According to RPBE + transition-state theory with a kT/h prefactor, a regular Al-O bond near the interface of amorphous Al2O3 on monolayer WSe2 (1.8 Å into the amorphous Al2O3 from interface 1, total charge 0, reaction: among the atoms of Al-O + H2, a step that breaks Al-O and H-H and forms Al-H, Al-O and O-H) (remark: one path at one site in one model; a more direct path may be much lower; not checked against measurements) has a log10 of the ZPE-corrected forward rate constant in s⁻¹ at 125 °C of -2.9, a log10 of the ZPE-corrected forward rate constant in s⁻¹ at 400 °C of 3.8, a log10 of the ZPE-corrected reverse rate constant in s⁻¹ at 125 °C of 2.9 and a log10 of the ZPE-corrected reverse rate constant in s⁻¹ at 400 °C of 7.2.
At the HSE06 + transition-state theory with a kT/h prefactor level, V_O near the a-La₂O₃/a-SiO₂ interface (1.2 Å into the amorphous SiO2 from interface 1, total charge 0, reaction: Si-Si + H2O → Si-OH + H-Si) (remark: one path at one site in one model; a route with other bond changes is lower; the reactants have a lower arrangement; not checked against measurements) shows a log10 of the ZPE-corrected forward rate constant in s⁻¹ at 125 °C of -6.6 and a log10 of the ZPE-corrected forward rate constant in s⁻¹ at 400 °C of 1.6.
At the r2SCAN+rVV10 + transition-state theory with a kT/h prefactor level, a Ge dangling bond back-bonded to three Ge atoms near the GeO₂/Ge(001) interface (0.9 Å into the Ge from interface 1, total charge 0, reaction: Ge-H + NH3 → Ge-NH2 + H2) (remark: one path at one site in one model; a route with other bond changes is lower; an end point may not be fully relaxed; not checked against measurements) shows a log10 of the ZPE-corrected forward rate constant in s⁻¹ at 125 °C of -7.7, a log10 of the ZPE-corrected forward rate constant in s⁻¹ at 400 °C of 0.9, a log10 of the ZPE-corrected reverse rate constant in s⁻¹ at 125 °C of -6.9 and a log10 of the ZPE-corrected reverse rate constant in s⁻¹ at 400 °C of 1.4.
According to HSE06 + transition-state theory with a kT/h prefactor, an unsaturated Si bond (back bonds to two Si and one O) near SiO₂/Si(001), model 3 (0.7 Å into the Si from interface 2, total charge 0, reaction: Si-H + HF → Si-F + H2) (remark: one path at one site in one model; an end point may not be fully relaxed; not checked against measurements) has a log10 of the ZPE-corrected forward rate constant in s⁻¹ at 125 °C of -2.6 and a log10 of the ZPE-corrected forward rate constant in s⁻¹ at 400 °C of 4.0.
At the HSE06 + transition-state theory with a kT/h prefactor level, a regular bond between Zn and O near the interface of amorphous Al₂O₃ on (11-20) ZnO (0.1 Å into the ZnO from interface 1, total charge 0, reaction: Zn-O + H2 → Zn-H + H-O) (remark: one path at one site in one model; the reactants have a lower arrangement; not checked against measurements) shows a log10 of the ZPE-corrected forward rate constant in s⁻¹ at 125 °C of 10.6 and a log10 of the ZPE-corrected forward rate constant in s⁻¹ at 400 °C of 11.7.
At the HSE06 + transition-state theory with a kT/h prefactor level, V_O defect in the interface region of Al₂O₃ on GaN(0001) (1.1 Å into the amorphous Al2O3 from interface 1, the Ga face, (0001), of GaN against Al2O3, total charge +2, reaction: H in the O vacancy + H on a nearby anion → the vacancy + H2) (remark: one path at one site in one model; not checked against measurements) shows a log10 of the ZPE-corrected forward rate constant in s⁻¹ at 125 °C of 6.2, a log10 of the ZPE-corrected forward rate constant in s⁻¹ at 400 °C of 9.2, a log10 of the ZPE-corrected reverse rate constant in s⁻¹ at 125 °C of 7.8 and a log10 of the ZPE-corrected reverse rate constant in s⁻¹ at 400 °C of 10.1.
According to r2SCAN + transition-state theory with a kT/h prefactor, vacant O site near the junction of HfSiO₄ with the (001) surface of Si (2.7 Å into the amorphous HfSiO4 from interface 1, the upper (001) face of Si against HfSiO4, total charge +1, reaction: H in the O vacancy → the vacancy + H on a nearby anion) (remark: one path at one site in one model; not checked against measurements) has a log10 of the ZPE-corrected forward rate constant in s⁻¹ at 125 °C of -11.9 and a log10 of the ZPE-corrected forward rate constant in s⁻¹ at 400 °C of -1.5.
At the HISS + transition-state theory with a kT/h prefactor level, an S vacancy in the near-interface region of amorphous Al₂O₃ on a single MoS₂ layer (1.5 Å into the monolayer MoS2 from interface 2, total charge +1, reaction: H in the S vacancy → the vacancy + H on a nearby anion) (remark: one path at one site in one model; not checked against measurements) shows a log10 of the ZPE-corrected forward rate constant in s⁻¹ at 125 °C of -8.4, a log10 of the ZPE-corrected forward rate constant in s⁻¹ at 400 °C of 0.5, a log10 of the ZPE-corrected reverse rate constant in s⁻¹ at 125 °C of -25.8 and a log10 of the ZPE-corrected reverse rate constant in s⁻¹ at 400 °C of -9.7.
At the r2SCAN + transition-state theory with a kT/h prefactor level, an O vacancy near the interface of SiO₂ on the polar faces of 4H-SiC (5.6 Å into the amorphous SiO2 from interface 2, the C face, (000-1), of 4H-SiC against SiO2, total charge 0, reaction: Si-Si + H2O → Si-OH + H-Si) (remark: one path at one site in one model; an end point may not be fully relaxed; not checked against measurements) shows a log10 of the ZPE-corrected forward rate constant in s⁻¹ at 125 °C of -9.0, a log10 of the ZPE-corrected forward rate constant in s⁻¹ at 400 °C of 0.2, a log10 of the ZPE-corrected reverse rate constant in s⁻¹ at 125 °C of -26.2 and a log10 of the ZPE-corrected reverse rate constant in s⁻¹ at 400 °C of -10.0.
At the HSE06 + transition-state theory with a kT/h prefactor level, a regular Si-Si bond near the interface of SiO₂ on relaxed Si₀.₂₅Ge₀.₇₅(001) (0.7 Å into the Si0.25Ge0.75 from interface 2, total charge 0, reaction: Si-Si + HF → Si-F + H-Si) (remark: one path at one site in one model; not checked against measurements) shows a log10 of the ZPE-corrected forward rate constant in s⁻¹ at 125 °C of -8.3, a log10 of the ZPE-corrected forward rate constant in s⁻¹ at 400 °C of 0.6, a log10 of the ZPE-corrected reverse rate constant in s⁻¹ at 125 °C of -8.5 and a log10 of the ZPE-corrected reverse rate constant in s⁻¹ at 400 °C of 0.5.
According to r2SCAN+rVV10 + transition-state theory with a kT/h prefactor, Ge DB with Ge_2O backbonding near the Al₂O₃/Ge(001) interface (0.3 Å into the Ge from interface 2, the lower (001) face of Ge against Al2O3, total charge 0, reaction: Ge-H + H2O → Ge-OH + H2) (remark: one path at one site in one model; not checked against measurements) has a log10 of the ZPE-corrected forward rate constant in s⁻¹ at 125 °C of -6.2, a log10 of the ZPE-corrected forward rate constant in s⁻¹ at 400 °C of 1.8, a log10 of the ZPE-corrected reverse rate constant in s⁻¹ at 125 °C of 4.4 and a log10 of the ZPE-corrected reverse rate constant in s⁻¹ at 400 °C of 8.1.
According to HSE06 + transition-state theory with a kT/h prefactor, an O vacancy near the interface of amorphous SiO2 on β-Ga2O3(-201) (1.0 Å into the β-Ga2O3 from interface 1, total charge +2, reaction: H in the O vacancy + H on a nearby anion → the vacancy + H2) (remark: one path at one site in one model; not checked against measurements) has a log10 of the ZPE-corrected forward rate constant in s⁻¹ at 125 °C of -4.1, a log10 of the ZPE-corrected forward rate constant in s⁻¹ at 400 °C of 3.1, a log10 of the ZPE-corrected reverse rate constant in s⁻¹ at 125 °C of -3.7 and a log10 of the ZPE-corrected reverse rate constant in s⁻¹ at 400 °C of 3.3.
At the RPBE + transition-state theory with a kT/h prefactor level, regular Si–O bond, near-interface, SiO₂ on Si₀.₇₅Ge₀.₂₅(001), strained to Si (0.8 Å into the amorphous SiO2 from interface 1, total charge 0, reaction: Si-O + NH3 → Si-NH2 + H-O) (remark: one path at one site in one model; may include a change elsewhere in the stack; not checked against measurements) shows a log10 of the ZPE-corrected forward rate constant in s⁻¹ at 125 °C of -13.5, a log10 of the ZPE-corrected forward rate constant in s⁻¹ at 400 °C of -2.5, a log10 of the ZPE-corrected reverse rate constant in s⁻¹ at 125 °C of 10.1 and a log10 of the ZPE-corrected reverse rate constant in s⁻¹ at 400 °C of 11.5.
At the r2SCAN + transition-state theory with a kT/h prefactor level, an In dangling bond with two P and one O back bonds near the interface between Al₂O₃ and In-terminated InP(001) (0.4 Å into the InP from interface 2, the lower cation-terminated (001) face of InP against Al2O3, total charge 0, reaction: In-H → H in one of that atom's back bonds) (remark: one path at one site in one model; the bonds that change differ from those named; not checked against measurements) shows a log10 of the ZPE-corrected forward rate constant in s⁻¹ at 125 °C of -1.7 and a log10 of the ZPE-corrected forward rate constant in s⁻¹ at 400 °C of 4.5.